Calculated properties

## PtBi2/AlN(000-1) contact
DFT (r2SCAN) results
interface energy: 2.28 J/m²

## HfGe on ZnTe(001)
DFT (r2SCAN) results
interface energy: 0.68 J/m²

## Sc5Si3/Si(111) contact, with Au segregation
DFT (r2SCAN) results
interface energy: 0.51 J/m²

## VRh/4H-SiC(000-1) contact
DFT (r2SCAN) results
interface energy: 0.75 J/m²

## InBi on Si(111)
DFT (r2SCAN) results
interface energy: 0.55 J/m²

## IrSi/Si(111) contact, with Sb segregation
DFT (r2SCAN) results
interface energy: 0.96 J/m²

## Hf3Ge2/ZnTe(110) contact
DFT (r2SCAN) results
interface energy: 0.92 J/m²

## WB/O-terminated diamond(001) contact
DFT (r2SCAN) results
interface energy: -1.20 J/m²

## ZrCr2/InGaAs2(001) contact
DFT (r2SCAN) results
interface energy: -0.10 J/m²

## Co2P/ZnO(000-1) contact
DFT (r2SCAN) results
interface energy: 1.54 J/m²

## V3Ir/SiGe(110) contact
DFT (r2SCAN) results
interface energy: 0.94 J/m²

## Tl/ZnO(10-10) contact
DFT (r2SCAN) results
interface energy: 0.94 J/m²

## Pd2As/InAs(001) contact
DFT (r2SCAN) results
interface energy: 0.62 J/m²

## VPt2/InAlAs2(001) contact
DFT (r2SCAN) results
interface energy: 0.64 J/m²

## ErSi/GaN(10-10) contact
DFT (r2SCAN) results
interface energy: 1.03 J/m²

## V2H/6H-SiC(0001) contact
DFT (r2SCAN) results
interface energy: 1.37 J/m²

## Os on CdS(10-10)
DFT (r2SCAN) results
interface energy: 1.95 J/m²

## Hf/BeTe(001) contact
DFT (r2SCAN) results
interface energy: 0.30 J/m²

## Ni2Si/Si(111) contact, with Ba segregation
DFT (r2SCAN) results
interface energy: 0.76 J/m²

## Rh2P/SiGe(110) contact
DFT (r2SCAN) results
interface energy: 0.35 J/m²

## NbNi3/ZnO(10-10) contact
DFT (r2SCAN) results
interface energy: 0.97 J/m²

## RhBi/AlGaN2(000-1) contact
DFT (r2SCAN) results
interface energy: 2.29 J/m²

## VPt3/3C-SiC(001) contact
DFT (r2SCAN) results
interface energy: 0.86 J/m²

## TiN/CdSe(000-1) contact
DFT (r2SCAN) results
interface energy: 1.40 J/m²